Calculated properties

Within PBEsol, a (100)-oriented rutile vanadium(IV) oxide surface (P42/mnm, No. 136) (slab thickness = 6.8 Å) is found to have a work function Φ of 5.71 eV. As measured, VO2 (P21/c) has a work function of 4.81 eV.
a (100)-oriented Hf1 N1 Ti1 surface (Cmmm, No. 65) (slab thickness = 3.5 Å) was studied in PBE, where its work function Φ equals 3.21 eV.
Within PBEsol, a (100)-oriented Co1 Fe4 surface (C2/m, No. 12) (slab thickness = 6.9 Å) (remark: doubtful) is found to have a work function Φ of 4.67 eV.
Within LDA, a fluorine dopant on an oxygen site in a sheet of stannous oxide (25% F doping) is found to have a work function Φ of 3.30 eV.
a (001)-oriented elemental silver surface (Fm-3m, No. 225) (slab thickness = 10.4 Å) was studied in PBE, where its work function Φ equals 4.28 eV. In the lab, it shows a work function of 4.64 eV (fcc, single crystal, (001) face).
Within r²SCAN, a (110)-oriented fcc cobalt metal surface (slab thickness = 7.5 Å) is found to have a work function Φ of 4.54 eV. In the lab, Co (fcc, Fm-3m) shows a work function of 5 eV.
Within rev-vdW-DF2, a (110)-oriented half-Heusler HfNiSi surface (slab thickness = 6.1 Å) is found to have a work function Φ of 4.31 eV.
Within r²SCAN+D3(BJ), a 2D sheet of Se2 Sn1 Te2 Ti1 (Pm, No. 6) (1L) (remark: doubtful) is found to have a work function Φ of 5.47 eV.